Relaxed structures from a DFT study of N on O's site next to interstitial H in LaAlO3 (R-3c)

They can include metastable forms, forms that only their symmetry keeps from distorting, and reference structures, such as a clean host or a free molecule. Many lattices were held, and may come from another functional. Learned potentials proposed many of the starting structures, and made any amorphous part.

A supercell with the defect (16 Al, 1 H, 16 La, 1 N and 47 O atoms), relaxed in r2SCAN:
81
Lattice="0 -6.1994 8.7408 -5.3688 3.0997 8.7408 -5.3688 -3.0997 -8.7408" pbc="T T T"
La -5.376 -3.102 -5.467
Al -5.366 -6.2 -4.363
O -6.696 -2.462 -3.416
O -4.006 -2.438 -3.324
O -5.324 -4.764 -3.103
Al -5.374 -3.09 -2.185
O -5.448 -1.419 -1.3
La -5.355 -6.19 -1.089
La -8.055 -1.549 -1.092
La -2.667 -1.536 -1.091
O -6.74 -3.748 -1.043
O -4.051 -3.731 -0.956
Al -8.047 -4.633 -0.002
Al -10.731 -0.006 0.007
N -3.993 -0.938 0.937
O -6.673 -5.52 0.983
O -3.992 -5.546 1.046
O -9.36 -0.872 0.985
O -6.724 -0.882 1.023
La -5.374 -3.08 1.11
O -1.257 -0.926 1.071
O -5.355 -7.85 1.245
O -2.607 -3.26 1.293
O -8.035 -3.209 1.253
H -4.007 -0.153 1.564
Al -5.355 -6.188 2.189
Al -2.644 -1.598 2.199
Al -8.059 -1.547 2.181
O -5.386 -4.537 3.13
O -8.07 0.107 3.141
O -2.714 0.123 3.092
O -6.74 -6.847 3.318
La -2.676 -4.663 3.295
La -8.052 -4.645 3.286
O -9.424 -2.207 3.329
O -4.054 -6.867 3.388
O -6.735 -2.21 3.386
O -4.039 -2.209 3.359
O -1.362 -2.207 3.426
La -5.439 -0.001 3.365
Al -2.699 -7.743 4.382
Al -5.361 -3.097 4.375
Al -2.69 1.545 4.357
O -9.361 -3.99 5.345
O -6.681 -3.988 5.416
O -3.989 -3.97 5.352
O -1.301 -3.995 5.432
O -6.699 0.67 5.376
O -4.012 0.656 5.407
La -5.373 -6.188 5.453
La -8.068 -1.545 5.472
La -2.69 -1.546 5.465
O -8.021 -6.315 5.625
O -2.665 -6.301 5.616
O -5.362 -1.649 5.62
Al -8.055 -4.644 6.556
Al -2.69 -4.645 6.557
Al -5.371 0.002 6.575
O -8.092 -2.973 7.483
O -2.692 -2.988 7.507
O -5.382 1.664 7.492
O -9.434 -5.298 7.693
O -4.088 -5.272 7.662
La -5.368 -3.1 7.651
O -6.733 -0.655 7.714
O -6.756 -5.285 7.767
O -1.385 -5.328 7.773
O -4.05 -0.666 7.757
Al -5.401 -6.198 8.698
Al -8.046 -1.55 8.754
O -6.674 -2.475 9.712
La -8.048 -4.655 9.839
La -2.62 -4.564 9.807
O -3.988 -2.44 9.789
La -5.358 -0.006 9.838
O -5.331 -4.782 10.011
Al -5.362 -3.116 10.929
O -5.403 -1.44 11.863
O -6.735 -3.771 12.08
O -4.052 -3.742 12.146
La -5.362 -3.089 14.208

A supercell with the defect (16 Al, 1 H, 16 La, 1 N and 47 O atoms), relaxed in HSE06:
81
Lattice="0 -6.1994 8.7408 -5.3688 3.0997 8.7408 -5.3688 -3.0997 -8.7408" pbc="T T T"
La -5.378 -3.104 -5.466
Al -5.366 -6.199 -4.362
O -6.696 -2.482 -3.431
O -4.006 -2.464 -3.342
O -5.328 -4.784 -3.073
Al -5.374 -3.089 -2.185
O -5.445 -1.398 -1.329
La -5.354 -6.194 -1.086
La -8.054 -1.55 -1.09
La -2.663 -1.537 -1.089
O -6.741 -3.721 -1.026
O -4.052 -3.711 -0.941
Al -8.047 -4.633 -0.002
Al -2.678 -4.649 0.014
Al -10.73 -0.007 0.008
N -3.992 -0.951 0.927
O -3.99 -5.573 1.03
O -6.671 -5.539 0.967
O -9.359 -0.892 0.968
O -6.724 -0.91 1.005
La -5.375 -3.078 1.108
O -1.254 -0.954 1.055
O -5.359 -7.871 1.274
O -2.612 -3.28 1.322
O -8.04 -3.232 1.284
H -4.009 -0.163 1.551
Al -5.354 -6.188 2.189
Al -2.644 -1.599 2.199
Al -8.06 -1.547 2.18
O -5.382 -4.516 3.1
O -8.066 0.128 3.11
O -2.71 0.147 3.06
O -6.741 -6.821 3.334
La -2.674 -4.667 3.3
La -8.052 -4.648 3.289
O -9.427 -2.18 3.345
O -4.054 -6.846 3.404
O -6.738 -2.19 3.402
O -4.042 -2.181 3.376
O -1.365 -2.187 3.442
La -5.437 -0.003 3.367
Al -2.699 -7.744 4.383
Al -5.361 -3.096 4.375
Al -2.69 1.546 4.357
O -9.359 -4.007 5.33
O -3.987 -3.99 5.335
La -5.373 -6.184 5.448
O -6.678 -4.012 5.401
O -1.299 -4.021 5.417
O -6.7 0.648 5.363
O -4.012 0.631 5.39
La -8.071 -1.542 5.468
La -2.692 -1.544 5.465
O -2.669 -6.322 5.645
O -5.365 -1.67 5.65
O -8.025 -6.334 5.653
Al -8.055 -4.644 6.557
Al -2.691 -4.645 6.558
Al -5.371 0.001 6.575
O -8.088 -2.952 7.455
O -2.688 -2.967 7.478
O -5.379 1.685 7.461
O -9.436 -5.272 7.708
O -4.09 -5.245 7.68
La -5.369 -3.101 7.653
O -6.733 -0.629 7.733
O -6.758 -5.265 7.784
O -1.387 -5.31 7.79
O -4.051 -0.645 7.772
Al -5.401 -6.2 8.696
O -6.672 -2.495 9.698
La -8.048 -4.653 9.838
La -2.621 -4.563 9.805
O -3.987 -2.465 9.772
La -5.358 -0.005 9.836
O -5.335 -4.805 10.044
Al -5.362 -3.117 10.93
O -5.4 -1.42 11.835
O -6.735 -3.747 12.098
O -4.052 -3.72 12.162
La -5.36 -3.086 14.206

A supercell with the defect (16 Al, 1 H, 16 La, 1 N and 47 O atoms), relaxed in PBEsol:
81
Lattice="0 -6.1994 8.7408 -5.3688 3.0997 8.7408 -5.3688 -3.0997 -8.7408" pbc="T T T"
La -5.377 -3.104 -5.465
Al -5.366 -6.2 -4.362
Al -2.699 -1.545 -4.358
O -6.705 -2.5 -3.433
O -4.016 -2.469 -3.357
O -5.326 -4.793 -3.061
Al -5.374 -3.09 -2.185
O -5.446 -1.389 -1.343
La -5.355 -6.196 -1.084
La -8.054 -1.552 -1.089
La -2.664 -1.539 -1.086
O -6.731 -3.716 -1.011
O -4.042 -3.693 -0.941
Al -8.047 -4.633 -0.002
Al -10.731 -0.006 0.007
N -3.999 -0.965 0.927
O -4 -5.577 1.015
O -6.679 -5.549 0.969
O -1.264 -0.958 1.041
O -9.368 -0.905 0.97
O -6.732 -0.914 0.99
La -5.377 -3.079 1.106
O -5.36 -7.878 1.284
O -2.609 -3.29 1.334
O -8.042 -3.238 1.294
H -4.009 -0.157 1.556
Al -5.355 -6.188 2.188
Al -2.645 -1.599 2.199
Al -8.06 -1.547 2.181
O -2.714 0.155 3.046
O -5.381 -4.509 3.091
O -8.064 0.135 3.1
O -6.732 -6.818 3.348
La -2.674 -4.669 3.302
La -8.051 -4.649 3.29
O -4.045 -6.834 3.401
O -9.418 -2.176 3.359
O -6.73 -2.18 3.4
O -4.034 -2.176 3.389
O -1.356 -2.17 3.443
La -5.437 -0.005 3.367
Al -5.362 -3.097 4.375
O -9.368 -4.024 5.329
O -3.997 -4.004 5.337
La -5.372 -6.182 5.445
O -6.687 -4.017 5.387
O -1.308 -4.026 5.402
O -6.71 0.635 5.366
O -4.021 0.628 5.377
La -8.071 -1.541 5.466
La -2.692 -1.544 5.464
O -8.022 -6.343 5.665
O -2.672 -6.329 5.656
O -5.367 -1.676 5.658
Al -8.054 -4.644 6.556
Al -2.69 -4.645 6.558
Al -5.371 0.002 6.574
O -8.091 -2.943 7.442
O -2.685 -2.96 7.468
O -5.378 1.693 7.451
O -9.426 -5.268 7.722
O -4.079 -5.239 7.698
La -5.368 -3.1 7.653
O -6.723 -0.626 7.747
O -1.376 -5.296 7.787
O -6.748 -5.248 7.784
O -4.041 -0.633 7.769
Al -5.401 -6.2 8.697
Al -8.047 -1.55 8.754
O -6.682 -2.513 9.696
La -8.049 -4.653 9.836
La -2.624 -4.564 9.802
O -3.998 -2.47 9.757
La -5.357 -0.003 9.834
O -5.332 -4.816 10.058
Al -5.362 -3.117 10.93
O -5.403 -1.411 11.822
O -6.726 -3.742 12.112
O -4.042 -3.702 12.163
Al -2.69 -4.653 13.098
La -5.361 -3.086 14.204

A supercell with the defect (16 Al, 1 H, 16 La, 1 N and 47 O atoms), relaxed in RPBE:
81
Lattice="0 -6.1994 8.7408 -5.3688 3.0997 8.7408 -5.3688 -3.0997 -8.7408" pbc="T T T"
La -5.376 -3.103 -5.466
Al -5.366 -6.2 -4.363
Al -2.698 -1.545 -4.358
O -6.702 -2.49 -3.428
O -4.013 -2.462 -3.35
O -5.328 -4.787 -3.07
Al -5.374 -3.09 -2.185
O -5.443 -1.396 -1.332
La -5.356 -6.194 -1.085
La -8.055 -1.551 -1.09
La -2.666 -1.537 -1.087
O -6.733 -3.723 -1.018
O -4.044 -3.703 -0.945
Al -8.047 -4.633 -0.002
Al -10.731 -0.005 0.007
N -3.999 -0.96 0.929
O -3.998 -5.57 1.021
O -6.678 -5.541 0.974
O -9.367 -0.897 0.975
O -6.728 -0.907 1
O -1.266 -0.948 1.046
La -5.375 -3.079 1.108
O -5.359 -7.872 1.275
O -2.612 -3.282 1.324
O -8.042 -3.232 1.285
H -4.01 -0.16 1.553
Al -5.355 -6.188 2.189
Al -2.646 -1.598 2.198
Al -8.059 -1.547 2.182
O -5.379 -4.515 3.1
O -8.065 0.129 3.109
O -2.713 0.148 3.056
O -6.733 -6.825 3.343
La -2.675 -4.666 3.3
La -8.052 -4.647 3.288
O -4.047 -6.842 3.397
O -9.42 -2.183 3.353
O -6.732 -2.189 3.397
O -4.036 -2.181 3.381
O -1.358 -2.179 3.438
La -5.435 -0.003 3.364
Al -5.362 -3.097 4.375
Al -2.69 1.546 4.357
O -9.367 -4.016 5.333
O -3.995 -3.994 5.343
La -5.373 -6.184 5.448
O -6.686 -4.011 5.393
O -1.307 -4.019 5.408
O -6.707 0.645 5.369
O -4.018 0.634 5.384
La -8.069 -1.542 5.468
La -2.691 -1.545 5.465
O -2.672 -6.323 5.647
O -8.023 -6.337 5.657
O -5.367 -1.671 5.651
Al -8.055 -4.644 6.556
Al -2.689 -4.645 6.558
Al -5.371 0.002 6.574
O -2.685 -2.966 7.476
O -8.089 -2.95 7.451
O -5.377 1.686 7.461
O -9.427 -5.274 7.716
O -4.078 -5.248 7.693
La -5.368 -3.1 7.652
O -6.726 -0.632 7.739
O -6.749 -5.258 7.78
O -1.377 -5.304 7.782
O -4.043 -0.642 7.766
Al -5.4 -6.2 8.698
Al -8.047 -1.55 8.753
O -6.681 -2.503 9.701
La -8.049 -4.653 9.838
La -2.625 -4.567 9.804
O -3.996 -2.463 9.764
La -5.358 -0.004 9.835
O -5.332 -4.808 10.047
Al -5.362 -3.116 10.929
O -5.401 -1.417 11.831
O -6.728 -3.748 12.104
O -4.045 -3.713 12.157
La -5.362 -3.087 14.206
